Calculated properties

When the gas-phase reaction WI3 → WI2 + I is calculated with PBE0-D3(BJ), the d(W-I) to the leaving ligand in the reactant is 2.576 Å, the total WMBO to the leaving ligand is 1.07, the relaxed force constant of the cleaved bond, before cleavage is 203 N/m, the total Bader charge of the departing ligand in the reactant complex is -0.38 e and the D_e (frozen fragment geometries) is 332 kJ mol⁻¹. We ran PBE0-D3(BJ) on the gas-phase reaction WO2I2 → WO2I + I and found that its d(W-I) to the leaving ligand in the reactant is 2.601 Å, its total WMBO to the leaving ligand is 0.97, its relaxed force constant of the cleaved bond, before cleavage is 209 N/m, its total Bader charge of the departing ligand in the reactant complex is -0.35 e and its D_e (frozen fragment geometries) is 357 kJ mol⁻¹. We ran PBE0-D3(BJ) on the gas-phase reaction WI5 → WI4 + I and found that its d(W-I) to the leaving ligand in the reactant is 2.655 Å, its total WMBO to the leaving ligand is 0.98, its relaxed force constant of the cleaved bond, before cleavage is 134 N/m, its total Bader charge of the departing ligand in the reactant complex is -0.32 e and its D_e (frozen fragment geometries) is 215 kJ mol⁻¹.